DFT results

DyHS in P63/mmc | r2SCAN+rVV10 | shear modulus 80 GPa | Young modulus 190 GPa
O29Sc6Si10 in P-1 | r2SCAN | shear modulus 69 GPa | Young modulus 177 GPa
MoO6Ta2 in P42/mnm | r2SCAN | shear modulus 102 GPa | Young modulus 267 GPa
C2S2Si3 in P-4m2 | r2SCAN+rVV10 | shear modulus 48 GPa | Young modulus 115 GPa
Al7O3(PO4)5 in P1 | r2SCAN | shear modulus 28 GPa | Young modulus 66 GPa
AlOY in P4/nmm | r2SCAN | shear modulus 31 GPa | Young modulus 84 GPa
Cd6I3InSb4 in Fm-3m | r2SCAN+rVV10 | shear modulus 3 GPa | Young modulus 9 GPa
MoO6Pb2Zn in Imm2 | r2SCAN+U | shear modulus 27.1 GPa | Young modulus 70.8 GPa
Fe2O3 in Cmc21 | r2SCAN+U | shear modulus 22 GPa | Young modulus 60 GPa; vs measured: Fe2O3 (hematite, R-3c): shear modulus = 91 GPa (298 K, isotropic average), Young's modulus = 200 GPa (approximate)
BaCu2SiTe4 in Cc | r2SCAN+rVV10 | shear modulus 20 GPa | Young modulus 50 GPa
CdZnAs4 in Pc | r2SCAN | shear modulus 28 GPa | Young modulus 72 GPa
AsCsO3 in P-421c | r2SCAN | shear modulus 10 GPa | Young modulus 25 GPa